AlTaO4 in No. 115 / GW (G₀W₀@PBE) / calculated direct gap E_g,dir: 4.721 eV
Zr7NiSi8 in Pm / MACE-MPA-0 (machine-learned potential) / E_form: -0.79 eV atom⁻¹
Mn2VSbS5, sheet / PBEsol / near-Fermi-level density of states (DOS, window half-width ≈ 0.2 eV): 0.526 states/eV per atom / spin polarization around the Fermi energy: 52.83 % / maximum local spin moment: 4.039 μ_B
rocksalt KCl / PBE0 / calculated energy band gap: 7.09 eV; vs experimental value: band gap = 8.5 eV (NaCl type)